Calculations on TiNi2Rh (P4/mmm) with DFT (r2SCAN) yield a mean Ti Bader volume of 8.8 Å³, a mean Ni Bader volume of 12.1 Å³ and a mean Rh Bader volume of 16.3 Å³. With DFT (r2SCAN), we obtain for YAg(SO4)2 (R-3) a mean Ag Bader volume of 19.6 Å³, a mean Y Bader volume of 12.6 Å³, a mean S Bader volume of 3.4 Å³ and a mean O Bader volume of 14.5 Å³. With r²SCAN+rVV10, we obtain for Sn2SrSb (P4/mmm) a mean Sr Bader volume of 18.6 Å³, a mean Sn Bader volume of 30.2 Å³ and a mean Sb Bader volume of 34.3 Å³. Calculations on Co2La2Te (P6_3/mmc) with DFT (r2SCAN) yield a mean La Bader volume of 23.5 Å³, a mean Co Bader volume of 20.4 Å³ and a mean Te Bader volume of 40.7 Å³.